First-principles data

Crystal & Symmetry & System & Functional & Result \\
\hline
TiCuGe(0 0 1) slab & Pnma, #62 & terminated by a half layer of Cu, with Cu beneath and, on the other side, terminated by a half layer of Cu, with Ge beneath & r²SCAN & mean specific surface energy 1.83 J m-2; mean direction-averaged surface stress (tensile positive) 2.0 N/m \\
MgBeSn2P4(1 0 1) slab & I-4, #82 & terminated by a half layer of Mg, with P beneath & r²SCAN & mean specific surface energy 1.02 J m-2; mean direction-averaged surface stress (tensile positive) 0.9 N/m \\
Cr2VTe4(0 0 1) slab & C2/m, #12 & terminated by a half layer of Cr, with Te beneath & r²SCAN & mean specific surface energy 0.74 J m-2; mean direction-averaged surface stress (tensile positive) 0.2 N/m \\
RhIn2(1 0 0) slab & P4/mmm, #123 & In-terminated, with RhIn beneath and, on the other side, RhIn-terminated, with In beneath & r²SCAN & mean specific surface energy 0.84 J m-2; mean direction-averaged surface stress (tensile positive) 2.3 N/m \\
Sc4MgPd5(0 0 1) slab & P4/mmm, #123 & Mg-terminated, with Pd beneath and, on the other side, Pd-terminated, with Sc beneath & r²SCAN & mean specific surface energy 1.31 J m-2; mean direction-averaged surface stress (tensile positive) 0.8 N/m \\
Y4Ge3(1 1 0) slab & I-43d, #220 & Ge-terminated, with YGe beneath and, on the other side, YGe-terminated, with 2 Y beneath & r²SCAN & mean specific surface energy 1.45 J m-2; mean direction-averaged surface stress (tensile positive) 0.3 N/m \\
Cr3Pt(1 0 0) slab & Pm-3n, #223 & Cr2Pt-terminated, with Cr beneath and, on the other side, Cr-terminated, with Cr2Pt beneath & r²SCAN & mean specific surface energy 2.13 J m-2; mean direction-averaged surface stress (tensile positive) -0.4 N/m \\
Sc5TaC4(0 0 1) slab & C2/m, #12 & Sc-terminated, with Sc and C beneath and, on the other side, Sc-terminated, with C beneath & r²SCAN & mean specific surface energy 1.69 J m-2; mean direction-averaged surface stress (tensile positive) -0.2 N/m \\
Hf4CoP & P4/mcc & (001) surface, ending in 4 Hf over CoP and, on the other side, ending in CoP over 4 Hf & r²SCAN & mean specific surface energy 2.03 J m-2; mean direction-averaged surface stress (tensile positive) 1.0 N/m \\
V3O5 & P2/c & (001) surface, ending in half a plane of O over 2 O and 2 V and, on the other side, ending in half a plane of O over 2 O, 2 V, 2 O, 2 V, 2 O, 2 V, 2 O, 2 O, 2 O, 2 V and 2 O & r2SCAN+U & mean specific surface energy 1.23 J m-2; mean direction-averaged surface stress (tensile positive) 0.0 N/m \\
Ti2VO5 & C2/c & (100) surface, ending in VO over O and, on the other side, ending in O over Ti & r2SCAN+U & mean specific surface energy 1.29 J m-2; mean direction-averaged surface stress (tensile positive) 1.0 N/m \\
Zr2Ru3Sb2(01-15) slab & R3m, #160 & Zr-terminated, with Ru and Sb beneath and, on the other side, Sb-terminated, with Ru beneath & r²SCAN & mean specific surface energy 1.86 J m-2; mean direction-averaged surface stress (tensile positive) 1.8 N/m \\
V5Ge & Cmmm & (110) surface, ending in V over V, V, V and V and, on the other side, ending in Ge over V & r²SCAN & mean specific surface energy 2.59 J m-2; mean direction-averaged surface stress (tensile positive) 1.9 N/m \\
Y3Mg3PdGa2(11-20) slab & P-62m, #189 & terminated by a half layer of Mg, with 2 Mg beneath and, on the other side, terminated by a half layer of Mg, with 2 Y beneath & r²SCAN & mean specific surface energy 1.25 J m-2; mean direction-averaged surface stress (tensile positive) 1.0 N/m \\
AuCu3-type ScIn3(1 1 0) slab & - & ScIn-terminated, with 2 In beneath and, on the other side, terminated by 2 In, with ScIn beneath & r²SCAN & mean specific surface energy 0.82 J m-2; mean direction-averaged surface stress (tensile positive) 1.6 N/m \\
γ-TiCu & P4/nmm & (101) surface, ending in half a plane of Ti over Ti and, on the other side, ending in half a plane of Ti over Cu & r²SCAN & mean specific surface energy 2.36 J m-2; mean direction-averaged surface stress (tensile positive) 2.2 N/m \\
BaMg2Sn2(0 0 1) slab & P4/nmm, #129 & Ba-terminated, with Sn, 2 Mg, Sn and Ba beneath and, on the other side, Mg-terminated, with 2 Sn beneath & r²SCAN & mean specific surface energy 0.77 J m-2; mean direction-averaged surface stress (tensile positive) 0.3 N/m \\
NdOs4P12 & Im-3 & (110) surface, ending in 2 P over Os2P2 and, on the other side, ending in P over 2 P & r²SCAN & mean specific surface energy 1.68 J m-2; mean direction-averaged surface stress (tensile positive) -0.4 N/m \\
Co3Pt5 & P4/mmm & (100) surface, ending in CoPt3 over Co2Pt2 and, on the other side, ending in Co2Pt2 over CoPt3 & r²SCAN & mean specific surface energy 2.13 J m-2; mean direction-averaged surface stress (tensile positive) 1.1 N/m \\
D03 Fe3Ge(1 0 0) slab & - & terminated by 2 Fe, with FeGe beneath and, on the other side, FeGe-terminated, with 2 Fe beneath & r²SCAN & mean specific surface energy 1.90 J m-2; mean direction-averaged surface stress (tensile positive) 2.6 N/m \\
Zr3Ti2Ga3(0001) slab & P63/mcm, #193 & Zr3Ga3-terminated, with 2 Ti beneath and, on the other side, terminated by 2 Ti, with Zr3Ga3 beneath & r²SCAN & mean specific surface energy 1.84 J m-2; mean direction-averaged surface stress (tensile positive) 0.5 N/m \\
Ag2CdSiTe2Se2(0 0 1) slab & C2, #5 & terminated by a half layer of Cd, with Te beneath & r2SCAN+rVV10 & mean specific surface energy 0.43 J m-2; mean direction-averaged surface stress (tensile positive) 0.2 N/m \\
BaSr3Ti4O12(0 0 1) slab & P4/mmm, #123 & BaO-terminated, with TiO2 beneath and, on the other side, TiO2-terminated, with SrO, TiO2, SrO, TiO2 and SrO beneath & r²SCAN & mean specific surface energy 1.09 J m-2; energy of occupied surface states above the valence band maximum 0.96 eV; mean direction-averaged surface stress (tensile positive) 2.4 N/m \\
YCo3(0001) slab & R-3m, #166 & Co-terminated, with Y beneath and, on the other side, Y-terminated, with 3 Co beneath & r²SCAN & mean specific surface energy 1.59 J m-2; mean direction-averaged surface stress (tensile positive) 3.0 N/m \\